crystal	symmetry	system	theory	result
TlBi2Cl7	P-1	-	r2SCAN+rVV10	Tl 6s orbital occupancy per atom 2.0; DOS-weighted average of E − E_VBM over occupied Tl 6s states -2.53 eV; Tl 6p orbital occupancy per atom 0.7; Bi 6s orbital occupancy per atom 2.0; DOS-weighted average of E − E_VBM over occupied Bi 6s states -8.91 eV; Bi 6p orbital occupancy per atom 1.8
YAg2Al3	P6/mmm	-	r2SCAN	bulk resistivity times mean free path along the axis where the product is largest 25.3 ×10⁻¹⁶ Ω m²
Sc6GaAs2Se3	C2/m	-	r2SCAN	formation energy -1.58 eV atom⁻¹
Fr2NaEuBr6	Fm-3m	151Eu Mössbauer effect	r2SCAN+rVV10	isomer shift (IS) at the Eu site relative to EuF3 -0.9 mm/s
GaTeBr	Cmc21	-	r2SCAN+rVV10	electric field gradient Vzz at Ga 1.39 ×10²¹ V/m²; quadrupole asymmetry parameter for gallium 0.32; abs(CQ) for Ga 5.75 MHz; highest-frequency Ga NQR line 2.92 MHz; electric field gradient Vzz at Te -21.9 ×10²¹ V/m²; quadrupole asymmetry parameter for tellurium 0.18
PdPt4Cu	P4/mmm	-	r2SCAN	shear modulus G 64.9 GPa; tensile modulus 178 GPa; Poisson's coefficient ν 0.37; calculated density 18 g/cm³; inverse volume compressibility 234 GPa; universal anisotropy index A^U 0.72
YScMg4	Immm	-	r2SCAN	Y 4d orbital occupancy per atom 2.7; occupied Y 4d band center relative to the Fermi level -1.16 eV; Sc 3d orbital occupancy per atom 2.0; occupied Sc 3d band center relative to the Fermi level -0.89 eV
Sr6Rh2Pd	P-31m	-	r2SCAN	formation energy -0.24 eV atom⁻¹
ScCl5	P2/m	-	r2SCAN+rVV10 shifted to the HSE06 gap	direct absorption onset at α = 1 μm⁻¹ 3.96 eV; calculated offset of the absorption onset above the band gap 0.18 eV; direct absorption onset at α = 10 μm⁻¹ 5.25 eV; direct optical absorption coefficient α at λ = 589 nm 0.00 per μm; theoretical maximum power conversion efficiency of a 0.5 μm thick solar cell from direct absorption 0.1 %
K2TcN3	Cmcm	-	HSE06	calculated smallest direct gap 1.31 eV; calculated Eg (with SOC) 1.21 eV
Cs2NaNdF6	Fm-3m	-	r2SCAN	cell volume per atom 19.4 Å3/atom
KNa2AuS2	Pnnm	-	r2SCAN+rVV10	Au–S nearest-neighbor distance 2.31 Å; Na–S nearest-neighbor distance 2.81 Å; K–S nearest-neighbor distance 3.25 Å
SrPdWO6	P312	-	r2SCAN	dE_g/dP 8.6 meV/GPa; calculated dE_g/d ln V -0.81 eV; calculated rate of change of the minimum vertical gap with the natural logarithm of volume -1.20 eV; inverse volume compressibility 93.7 GPa
AgCu3S2	Ibam	-	r2SCAN shifted to the HSE06 gap	refractive index in the long-wavelength limit 2.62; electronic contribution to the dielectric constant 6.87; refractive index at 589 nm 2.89; optical anisotropy Δn in the long-wavelength limit 0.141; Δn at 589 nm 0.242; direct absorption onset at α = 1 μm⁻¹ 2.38 eV
bismuthinite (Bi2S3)	Pnma	-	r2SCAN+rVV10	mdh* 2.8 m0; hole effective density of states (Nv) at 300 K 1.2e+20 per cm³; valence-band separation Ev1 − Ev2 0.00 eV
Mg3Pd5Ag	P63/mcm	-	r2SCAN	density of states at the Fermi level 0.33 per eV per atom